Calculated properties

GaN (space group P6_3mc), Li substituting for Ga at a c-type threading screw dislocation (TSD), pure screw, b = [0001] along its own line, minimum-energy core found, single defect in a cell 10.4 Å long along the line
functional: r²SCAN
remark: not checked against measurements
charge transition level ε(+1/0) at the dislocation core, relative to the bulk VBM: 1.52 eV
charge transition level ε(0/-2) at the dislocation core, relative to the bulk VBM: 1.89 eV
bulk defect level (0/-1) above E_v: 0.25 eV
bulk defect level (-1/-2) above E_v: 0.73 eV

single Be atom inserted into an organosilicate glass network (SiCOH) with a 2:3 ratio of methyl groups to Si atoms, +2 charge state, Fermi level at the middle of the gap, averaged over supercells using the most stable site in each
functional: r²SCAN
remark: not checked against measurements; the glass is a bond-switching model
formation energy in the Be-rich limit (bulk Be reference): 1.72 eV
solution energy relative to a free Be atom: -2.07 eV

the aqueous equilibrium [Fe(H2O)6]²⁺ + I⁻ ⇌ [FeI(H2O)5]⁺ + H2O
functional: ωB97M-V/SMD//B3LYP-D4 with 12 explicit outer waters
remark: this method missed its lab check; the method's mean absolute error on like measurements is 2.5 log units
decadic logarithm of the complexation constant at 25 °C: -1.5
standard molar Gibbs energy of reaction at 25 °C: 8.8 kJ/mol

PF3 on Al/Ru-terminated RuAl(110)
functional: rev-vdW-DF2
change in zero-point vibrational energy (ZPVE) upon adsorption: 0.05 eV
Bader charge on the adsorbate (net): -0.14 e
ΔΦ (after minus before adsorption) at one adsorbate per 1.01 nm²: 0.38 eV
highest harmonic vibrational frequency of the adsorbate: 792 cm-1

wurtzite AlN (space group P6_3mc), lithium replacing aluminum adjacent to hydrogen in an interstitial position, charge 0, spin 1/2, about Cs symmetry, nucleus: Al with 4 N at 1.87 to 1.93 Å and 1 Li at 2.62 Å, 1.93 Å from the atom with the most spin
functional: HSE06
remark: the isotropic part lacks core polarization
smallest-magnitude principal value of the ²⁷Al hyperfine tensor: -20.0 MHz
aluminum-27 A-tensor principal value ranked second by magnitude: -24.5 MHz
largest-magnitude principal value of the ²⁷Al hyperfine tensor: -25.2 MHz

clean Nb(110), reaction WCl5 → WCl4* + Cl* (dissociative adsorption), slab model with a 1.23 nm² lateral cell
functional: rev-vdW-DF2//r²SCAN+rVV10
remark: r2SCAN+rVV10 missed its lab check on barriers
E_a from the adsorbed state: 0.09 eV
ΔE‡ measured from the infinitely separated reactants: -7.05 eV

CH3CH2OH* → CH3CH2O* + H* on Ru(0001) precovered with 5.9 CH3/nm², slab area 1.02 × 10⁻¹⁴ cm² per cell
functional: RPBE//rev-vdW-DF2
remark: any barrier to entering the layer is left out
transition-state energy relative to the gas-phase reactant: 1.13 eV

(001) facet of SnF4, reaction Sn(C2H5)3* + F* + C2H6(g) → Sn(C2H5)4* + HF(g) at a top Sn atom (originally bonded to 6 F), periodic surface cell, 1.65 nm² in area
functional: r²SCAN+rVV10
remark: not checked against measurements; a ligand is more a radical than an anion; a state is an ion pair, not a neutral adsorbed molecule; a state may be metastable; its electronic state is in doubt
ΔE of ligand uptake: 2.93 eV

Mg/Ti co-substituted wurtzite GaN with cation-site fractions of 16.7% Mg and 16.7% Ti, (0001) film, +2% biaxial strain, one Ga32Mg8Ti8N48 SQS, lowest-barrier unconstrained switching path found, 48 f.u.
functional: GGA-PBEsol
remark: not checked against measurements
polarization switching barrier: 71.1 meV per formula unit

beta-Ga2O3, carbon replacing oxygen adjacent to carbon replacing oxygen, charge +1, spin 1/2, on the O site with 3 Ga at a mean 1.91 Å and the O site with 3 Ga at a mean 1.91 Å, about Ci symmetry, nucleus: O with 3 Ga at 1.83 to 1.95 Å, 2.72 Å from the atom with the most spin, mean of 2 alike
functional: HSE06
¹⁷O Fermi contact term: -6.91 MHz
electron–nuclear dipolar coupling constant T for ¹⁷O (A∥ = A_iso + 2T): -3.13 MHz
¹⁷O quadrupolar coupling constant C_Q: 5.16 MHz
nuclear quadrupole coupling asymmetry η: 0.63
site spin magnetisation (Voronoi-cell integration): 0.018 electrons
net s-electron spin within the atom's projector augmented-wave sphere: 0.001 electrons

clean silicon (111) surface with its 2×2 adatom–rest-atom reconstruction, Cl atom (in Cl3Zr; bonded to Zr; one of 3 alike) of reacted ZrCl4 (split into Cl3Zr (on Si) and Cl (on Si)), surface coverage 0.65 nm⁻²
functional: PBEsol ΔSCF on r²SCAN+rVV10 geometries
remark: not checked against measurements; the real surface's full reconstruction is left out; other products may be lower
Cl 2p3/2 core-electron binding energy shift (ΔCEBE) relative to Cl bound to Zr in an isolated ZrCl4 molecule: -2.50 eV

o-HfO2 (space group Pca2_1), magnesium replacing hafnium, q = -1, S = 1/2, approximately C1 symmetry
functional: HSE06
remark: this charge is never the stable one; the electron may be partly the host's own
spin population summed over all Hf atoms: -0.03 electrons
spin population summed over all Mg atoms: -0.01 electrons
spin population summed over all O atoms: 1.03 electrons

HfC (space group Fm-3m), Mn migration by the interstitial mechanism
functional: PBEsol on r²SCAN geometries
remark: not checked against measurements
migration barrier in all three dimensions: 1.03 eV
dissolution energy of Mn at the rate-limiting saddle point (reference: bulk manganese): 7.61 eV

defect complex V_O + 2 H near the heterointerface of an amorphous HfO2 film on amorphous SiO2, a-SiO2 side of interface 1, d = 1.5 Å
functional: HISS
remark: one site in one model; includes a wider rearrangement of the stack; not checked against measurements
total binding energy with respect to 2 isolated H atoms (positive = stable), with the charge state held at 0: 5.73 eV
E_bind(2 H) referenced to free atoms, positive for binding, at E_F = E_C of a-HfO2: 4.98 eV

short-circuited TiN(111)/Pca2_1-ZrO2(001)/TiN(111) heterostructure with each electrode terminated by its Ti plane, 8 cation planes thick, rock-salt TiN strained to fit the film, abrupt single-domain model, polarization counted from cubic fluorite, with 1/2 O removed and 1/2 N added for each outermost cation at its top interface, polarized away from the top interface
functional: RPBE on r²SCAN+rVV10 geometries
remark: not checked against measurements; a band edge is near the Fermi level in r2SCAN+rVV10, so carriers may spill into the film
out-of-plane electric field E_z inside the film (negative if antiparallel to P): -3.7 MV/cm

Cl/Co(0001) with 14.3 Cl atoms nm⁻² adsorbed on the originally clean surface, removal of one surface atom as CoCl3(g), periodic surface cell, 0.63 nm² in area
functional: RPBE//r²SCAN+rVV10
remark: not checked against measurements; a rebuilt layer, which a real surface needn't reach; an upper bound
minimum removal energy over the sites sampled, any ligands coming from the surface: -0.22 eV